PBE0-D3(BJ)//ωB97X-D3(BJ) gives the electron-induced loss of a singly charged oxygen cation from gas-phase TaO$_2$F leaving neutral TaOF and 2 free electrons (remark: not checked against measurements) a thermochemical threshold energy at 0 K of 20.51 eV.
CCSD(T)//ωB97X-D3(BJ) predicts that dissociative electron capture by gaseous LaH$_2$(NH$_2$) to give LaH(NH$_2$) + H⁻ (remark: not checked against measurements) has a thermochemical threshold energy at 0 K of 2.21 eV.
PBE0-D3(BJ)//ωB97X-D3(BJ) predicts that the gas-phase dissociative ionization e⁻ + MoF2Cl3 → MoF2Cl2⁺ + Cl + 2 e⁻ (remark: not checked against measurements) has a thermochemical threshold energy at 0 K of 11.35 eV.
PBE0-D3(BJ)//ωB97X-D3(BJ) gives the gas-phase dissociative electron attachment e⁻ + RuCl3 → RuCl2 + Cl⁻ (remark: not checked against measurements) a thermochemical threshold energy at 0 K of -1.08 eV.